Computed values

compound  symmetry  case  method  result
BrHIY  P6₃mc  -  PET-OMat-S+D3(BJ) (machine-learned potential)  compression modulus 31 GPa
Al₃PdSr  -  (100)-oriented film, around 13 angstroms thick, outermost aluminum swapped out for gallium  HSE06 hybrid DFT  WF 3.80 eV